Calculated properties

According to r2SCAN+rVV10, a single Ag adatom on Ge(100)-(2×1), with one H on each dimer atom (remark: this method missed its lab check on barriers; a lower route may have been missed; it lies within the top layers, so is no ordinary adatom; it has partly or wholly broken a bond of the surface; may depend on the cell and k-mesh) has a surface migration energy by the hopping mechanism, second easiest direction of 0.734 eV.